1. gaseous Mo(NtBu)Br, name: bromo(tert-butylimido)molybdenum: G0W0@ωB97X-D3(BJ)//ωB97X-D3(BJ) (remark: not checked against measurements) binding energy of occupied level 19 counted down from the HOMO, degenerate levels counted once 23.1 eV, binding energy of occupied level 20 counted down from the HOMO, degenerate levels counted once 27.1 eV
2. gaseous TaCl4(hfac), name: tetrachloro(hexafluoroacetylacetonato)tantalum: G0W0@ωB97X-D3(BJ)//ωB97X-D3(BJ) (remark: not checked against measurements) binding energy of occupied level 19 counted down from the HOMO, degenerate levels counted once 17.2 eV, binding energy of occupied level 20 counted down from the HOMO, degenerate levels counted once 17.5 eV, binding energy of occupied level 21 counted down from the HOMO, degenerate levels counted once 17.6 eV, binding energy of occupied level 22 counted down from the HOMO, degenerate levels counted once 18.6 eV, binding energy of occupied level 23 counted down from the HOMO, degenerate levels counted once 19.6 eV, binding energy of occupied level 24 counted down from the HOMO, degenerate levels counted once 21.1 eV
3. gaseous Zr(NHMe)(OMe)3, name: trimethoxo(methylamido)zirconium: G0W0@ωB97X-D3(BJ)//ωB97X-D3(BJ) (remark: not checked against measurements) binding energy of occupied level 19 counted down from the HOMO, degenerate levels counted once 36.8 eV
4. gaseous Ru(dmbd)(CO), name: carbonyl(2,3-dimethylbutadiene)ruthenium: G0W0@ωB97X-D3(BJ)//ωB97X-D3(BJ) (remark: not checked against measurements) binding energy of occupied level 19 counted down from the HOMO, degenerate levels counted once 22.7 eV, binding energy of occupied level 20 counted down from the HOMO, degenerate levels counted once 23.9 eV, binding energy of occupied level 21 counted down from the HOMO, degenerate levels counted once 26.0 eV, binding energy of occupied level 22 counted down from the HOMO, degenerate levels counted once 33.2 eV